According to DFT-r2SCAN, ZnO (P63mc) with Ta on 6.25% of the Zn sites (2.6×10²¹ cm⁻³) (periodic array of neutral dopants, at the undoped r2SCAN lattice, site symmetry 1, no spin-orbit coupling) (remark: not checked against measurements; the host is distorted throughout the cell; another form is close in energy, and other methods may prefer it; its carriers are neither clearly free nor bound) has a shift of the valence band edge on doping (aligned at the host's cores) of -0.047 eV, a spectral weight kept by the valence band edge of 53 % and a share of the valence band edge on Ta of 0.1 %.
At the HSE06 on r2SCAN geometries level, an O atom (bonded to 2 Ga and 1 Zn; 3.44 Å from the defect) at interstitial H (charge -1; as H on metal; nearest metals Zn at 1.6 Å, Zn at 1.9 Å, Ga at 2.5 Å, Zn at 2.6 Å and Ga at 3.0 Å) in a-InGaZnO (In:Ga:Zn = 1:1:2) (remark: such values missed their lab check; a learned potential made the glass; usually not the lowest form at this charge) shows a quadrupole coupling C_Q of ¹⁷O of 5.96 MHz.
According to DFT-r2SCAN, interstitial H near the interface of pseudomorphic Al0.5Ga0.5N on GaN(0001) (2.7 Å into the GaN from interface 1, the Ga face, (0001), of GaN against Al0.5Ga0.5N, bonded to 1 N at charge +1, bonded to 3 Ga at charge -1) (remark: one site in one model; its depth differs with its charge; the same calculation in HSE06 missed its lab check) has a transition level above valence band of GaN (+1/-1) of 2.28 eV.
At the r2SCAN molecular dynamics level, one impact of a neutral 25 eV Ar atom on hydroxylated m-HfO$_{2}$($\bar{1}$11) (2.3 terminal + 2.3 bridging OH nm⁻²) after 4.6 nm⁻² OH → Cl exchanges (normal incidence, aimed 0.1 Å from the highest Hf atom, on a line passing 1.97 Å from an Cl 1.2 Å above the top and 0.10 Å from an Hf 0.3 Å below the top, slab at 0 K, depths below the host's highest atom, negative above it) (remark: the total energy wasn't well conserved; one trajectory, not a mean) shows a kinetic energy of the slab (at 1.2 fs) of 0.00 eV, a kinetic energy of the slab (at 7.1 fs) of 0.00 eV, a kinetic energy of the slab (at 13 fs) of 0.01 eV, a kinetic energy of the slab (at 19 fs) of 0.13 eV, a kinetic energy of the slab (at 25.2 fs) of 0.85 eV and a kinetic energy of the slab (at 33.4 fs) of 4.79 eV.
At the r2SCAN ΔSCF on r2SCAN+rVV10 geometries level, a surface Pt atom (bonded to 9 Pt, and to B of the adsorbate; 0.1 Å above the adsorbate-free surface's top heavy atom; one of 2 alike) beside the adsorbed product of the step BCl3 → BCl2* + Cl* on clean Pt(111) (coverage 0.94 × 10¹⁴ cm⁻²) (remark: its lab check passed, but had no case like this; the program warned about the relaxation's electronic state; the product may have lower forms) shows a core-level Pt 4f7/2 binding energy (from the Fermi level, calibrated to one measured line) of 71.26 eV, a core-level Pt 4f7/2 binding-energy shift (relative to the substrate's own line) of 0.20 eV, an initial-state part of the Pt 4f7/2 shift (relative to the substrate's own line) of -0.22 eV and a final-state (screening) part of the Pt 4f7/2 shift (relative to the substrate's own line) of 0.42 eV.
According to HSE06+D3(BJ), a W vacancy near the interface of amorphous HfO2 on monolayer WS2 (3.1 Å into the monolayer WS2 from interface 2, at a site bonded to 6 S) (remark: one site in one model; the carrier is trapped on other atoms nearby; not converged with the cell's size; this method missed its lab check; includes rebonding) has a mass-weighted displacement ΔQ between the charge states (+1/-1) of 12.9 amu^½ Å.
According to RPBE on rescaled r2SCAN geometries, a free-standing 1.24 nm thick (100) film of Nb3Al [Pm-3n] (9 atomic layers, both faces Al/Nb-terminated, 300 K, current along the more conductive in-plane <100> axis) (remark: not checked against measurements; functionals differ widely on its moments) has a ballistic conductance per width (Fermi level shifted by -0.2 eV) of 8.19 G₀/nm, a ballistic conductance per width (Fermi level shifted by -0.1 eV) of 8.76 G₀/nm, a ballistic conductance per width (Fermi level shifted by +0.1 eV) of 8.47 G₀/nm and a ballistic conductance per width (Fermi level shifted by +0.2 eV) of 8.66 G₀/nm.
At the PBEsol on HSE06 geometries level, a substitutional Au atom adjacent to a substitutional Se atom in diamond cubic Si (charge +2, spin 1/2, about Cs symmetry, nucleus: Si with 4 Si at 2.34 to 2.37 Å, 6.08 Å from the atom with the most spin, mean of 2 alike) (remark: the isotropic part lacks core polarization) shows an isotropic ²⁹Si hyperfine coupling a of -12.5 MHz and an axial ²⁹Si hyperfine coupling b (A∥ = a + 2b) of -4.16 MHz.
According to G0W0@ωB97X-D3(BJ)//ωB97X-D3(BJ), gaseous Hf(OMe)4(py) (name: tetramethoxo(pyridine)hafnium) (remark: not checked against measurements) has a binding energy of occupied level 13 (counted from the highest, with levels of like energy grouped) of 14.8 eV, a binding energy of occupied level 14 (counted from the highest, with levels of like energy grouped) of 14.8 eV, a binding energy of occupied level 15 (counted from the highest, with levels of like energy grouped) of 15.0 eV, a binding energy of occupied level 16 (counted from the highest, with levels of like energy grouped) of 15.2 eV, a binding energy of occupied level 17 (counted from the highest, with levels of like energy grouped) of 16.6 eV and a binding energy of occupied level 18 (counted from the highest, with levels of like energy grouped) of 16.6 eV.
According to HSE06 on r2SCAN geometries, an O atom (bonded to 2 In and 1 Ga; 3.41 Å from the defect) at interstitial H (charge +1; as a hydroxyl; nearest metals In at 2.5 Å, In at 2.6 Å, In at 2.6 Å, In at 2.8 Å and In at 3.1 Å) in a-InGaZnO (In:Ga:Zn = 10:1:1) (remark: such values missed their lab check; a learned potential made the glass; includes a lasting rearrangement of the glass) has a quadrupole coupling C_Q of ¹⁷O of 5.29 MHz.
At the ωB97X-D3(BJ) level, the product complex (PC) for InF$_{3}$ + PH$_{3}$ → In(PH$_{2}$)F$_{2}$ + HF (protolysis, gas phase) (multiplicity = 1) shows a In-F distance (bond that the reaction breaks) of 2.35 Å, a In-F Mayer bond order (bond that the reaction breaks) of 0.27, a H-P distance (bond that the reaction breaks) of 4.11 Å, a H-P Mayer bond order (bond that the reaction breaks) of 0.00, a In-P distance (bond that the reaction forms) of 2.43 Å and a In-P Mayer bond order (bond that the reaction forms) of 1.10.
According to harmonic transition-state theory on rev-vdW-DF2, CH$_{3}$OH(ads) → CH$_{3}$(ads) + OH(ads) on Ir(111) at an acac precoverage of 3.1 nm⁻² (1.61 nm² cell, acac: acetylacetonate) (remark: this method missed its lab check on clean surfaces' barriers; the layer has a lower arrangement that the search missed; the search may have missed a lower arrangement of the layer; only an estimate, as no saddle converged) has a log10 of the forward rate constant in s⁻¹ (200 °C) of -3.8, a log10 of the forward rate constant in s⁻¹ (300 °C) of -1.2, a log10 of the forward rate constant in s⁻¹ (400 °C) of 0.6 and a log10 of the reaction probability per collision from the gas (300 °C, if the layer doesn't block it) of -13.5.